With DFT-HSE06, we obtain for the nitrogen self-interstitial (N_{i}) in beta-trisilicon tetranitride (charge -2, spin 1/2, about C1 symmetry, nucleus: Si with 5 N at 1.77 to 1.86 Å, 1.79 Å from the atom with the most spin) (remark: this charge is never the stable one) a ∫(ρ↑ − ρ↓) dV over the atom's Voronoi cell of -0.003 electrons, a s-orbital spin population in the atom's PAW sphere of -0.005 electrons, a p-projected spin magnetization within the atom's PAW sphere of -0.002 electrons and a d-orbital spin population in the atom's PAW sphere of 0.008 electrons.
With transition-state theory on optB88-vdW//r2SCAN+rVV10, we obtain for the reaction Mo(MeCp)(CO)2(NO) → C8H6MoNO3* + H* (by C-H scission; Mo(MeCp)(CO)2(NO) = dicarbonyl(methylcyclopentadienyl)(nitrosyl)molybdenum) on clean copper (111) surface (0.88 nm² periodic slab, gas held at 10 Pa) (remark: r2SCAN+rVV10 missed its lab check on sticking probabilities; a lower path may exist; with estimated vibrations) a lg(k/s⁻¹) for the reaction starting from the adsorbed state, 250 °C of -2.1.
Calculations on the gas-phase dissociation MoO(OMe)2⁻ → Mo(OMe)2 + O⁻ with ωB97M-V//ωB97X-D3(BJ) (remark: not checked against measurements; unsure, as CCSD(T) disagrees; a ground state's spin is unsure) yield a reaction energy for dissociation at 0 K of 6.24 eV.
Calculations on pseudomorphic Fe on Au(100) with r2SCAN+rVV10 (remark: this method missed its lab check on wetting) yield a ΔE per atom for adding monolayer 1 from unstrained bulk metal (< 0 for wetting) of 0.95 eV, a ΔE_f (ML 2) per atom vs. unstrained bulk metal of -0.10 eV, a ΔE_f (ML 3) per atom vs. unstrained bulk metal of -0.02 eV, a change in surface energy on adding the first monolayer, relative to the bulk metal of 1.82 J m⁻², a binding energy per atom of the first monolayer relative to free atoms (positive = bound) of 3.93 eV and an E_buried − E_overlayer per film atom, for the first monolayer under the top substrate layer of -0.83 eV.
With r2SCAN with HSE06 band edges + a polaron self-interaction correction, we obtain for In on Zr's site in HfZrO4 in P-1 (an ordered alloy) (remark: a charge may not be stable; such peaks were too low in GaN; this method missed its lab check on levels) a PL peak position for radiative electron capture by the 0 charge state of 3.38 eV.
Calculations on SiCl4 bound to hydroxylated monoclinic HfO2(-111), areal OH densities: terminal 2.3/nm², bridging 2.3/nm² (molecular adsorption, coverage 0.76 nm⁻²) with RPA@PBEsol//r2SCAN+rVV10 (remark: not checked against measurements; at best metastable, as a reacted form is lower in r2SCAN+rVV10) yield an E_ads (negative for stable adsorption) of -1.06 eV.
With r2SCAN+rVV10//rev-vdW-DF2, we obtain for Ni–CH3C(O)CHC(CH2)O bond cleavage, Ni(CH3C(O)CHC(CH2)O)* → Ni* + CH3C(O)CHC(CH2)O*, on Ni/Si-terminated NiSi (111) (remark: the same calculation in rev-vdW-DF2 missed its lab check) a forward activation barrier from the adsorbed reactant of 0.82 eV.
Calculations on an O atom (bonded to 3 In and 1 Zn at 2.16 to 2.28 Å) in amorphous InZnO_x (In/Zn = 1/3) (pristine, quenched model 4) with DFT-r2SCAN (remark: such values missed their lab check; a learned potential made the glass) yield a ¹⁷O quadrupole coupling C_Q (eQV_zz/h) of -2.41 MHz and an electric field gradient asymmetry parameter of 0.11.
With HSE06 on r2SCAN geometries, we obtain for an interstitial Cu impurity in hydrogenated silicon carbonitride dielectric (amorphous SiCN:H, [H] = 39 at.%) (E_F − E_VBM = E_g/2) (remark: not checked against measurements; the glass is a bond-switching model; no lower charge was tried) a most stable charge state of 1 e.
Calculations on an In atom (bonded to 6 O; 3.96 Å from the defect) at an O vacancy (charge +2; the missing O was bonded to 2 Ga and 2 Zn; nearest metals Ga at 2.1 Å, Zn at 2.2 Å, Zn at 2.3 Å, Ga at 2.3 Å and In at 3.4 Å) in a-InGaZnO4 cooled at a rate of 3 × 10¹² K/s with DFT-r2SCAN (remark: such values missed their lab check, which had only other elements; a learned potential made the glass; the sign means little, as η is near 1) yield a quadrupole coupling constant C_Q of ¹¹⁵In of 163 MHz and an electric field gradient asymmetry parameter of 0.97.
With LAK on r2SCAN geometries, we obtain for an O atom (neighbours Ga at 1.89 Å (which has 4 O), Zn at 1.90 Å (4 O), In at 2.17 Å (4 O), In at 2.36 Å (6 O); 2.44 Å from the defect) at interstitial H (charge -1; as H on metal; nearest metals Zn at 1.9 Å, In at 2.0 Å, In at 2.2 Å, Zn at 3.2 Å and Ga at 3.3 Å) in amorphous 5:1:6 indium-gallium-zinc oxide (remark: such values missed their lab check; a learned potential made the glass; usually not the lowest form at this charge) a ¹⁷O quadrupole coupling C_Q (eQV_zz/h) of 2.93 MHz and an electric field gradient asymmetry parameter of 0.23.
Calculations on the noncentrosymmetric orthorhombic Pca2₁ polymorph of Hf0.5Zr0.5O2 (uniform switching with polar-spacer interchange, (111) film, ε_biax = +1%, one quasirandom Hf16Zr16O64 cell) with DFT-r2SCAN (remark: the same calculation in r2SCAN+rVV10 missed its lab check; another path to the same state is lower; real films switch at far lower fields) yield an intrinsic coercive field from max. dE/dP along the path, forward switching of 12.9 MV/cm and an intrinsic coercive field from the maximum slope of the switching path, backward of 12.9 MV/cm.